Crystal & System & Theory & Remark & XPS chemical shift ΔE$_b$ of the Zn 2p level relative to its mean in the defect-free film [eV] \\
\hline
gallium zinc oxide (amorphous, 2 Ga per 1 Zn) & Zn atom (with a share of the trapped electrons; neighbours O at 1.99 and 2.04 Å; nearest metal Zn at 2.38 Å; 2.75 Å from the defect) at interstitial H (charge -1; as a hydroxyl; nearest metals Ga at 2.4 Å, Zn at 2.6 Å, Zn at 2.7 Å, Zn at 3.1 Å and Ga at 3.2 Å) & r²SCAN ΔSCF & not checked against measurements; a learned potential made the glass; metals trap two of the electrons; without the cell's charged background, about 0.2 eV higher per unit of positive charge & 0.05 \\
amorphous 2:3:1 indium-gallium-zinc oxide & Zn atom (neighbours O at 1.95, 1.96, 1.99 and 2.05 Å; nearest metal Ga at 2.99 Å), defect-free, melt-quenched sample 7 & LAK ΔSCF on r²SCAN geometries & not checked against measurements; a learned potential made the glass & -0.08 \\
indium zinc oxide (amorphous, 2 In per 1 Zn) & Zn atom (neighbours O at 1.95, 2.04, 2.05, 2.11 and 2.45 Å; H at 1.97 Å; nearest metal Zn at 2.72 Å; 1.97 Å from the defect) at interstitial H (charge -1; as H on metal; nearest metals Zn at 2.0 Å, In at 2.0 Å, Zn at 2.0 Å, Zn at 2.3 Å and Zn at 3.1 Å) & LAK ΔSCF on r²SCAN geometries & not checked against measurements; a learned potential made the glass; it may ionize in a larger cell; usually not the lowest form at this charge; without the cell's charged background, about 0.2 eV higher per unit of positive charge & -0.24 \\
amorphous 2:1:3 indium-gallium-zinc oxide & Zn atom (with a share of the trapped electrons; neighbours O at 1.91, 2.01 and 2.07 Å; nearest metal In at 2.54 Å; 3.07 Å from the defect) at interstitial H (charge -1; as a hydroxyl; nearest metals Zn at 2.3 Å, Zn at 2.4 Å, Zn at 2.5 Å, Zn at 2.6 Å and In at 2.8 Å) & r²SCAN ΔSCF & not checked against measurements; a learned potential made the glass; metals trap two of the electrons, and in HSE06 such forms are almost never as stable as charge +1; includes a lasting rearrangement of the glass; without the cell's charged background, about 0.2 eV higher per unit of positive charge & -0.04 \\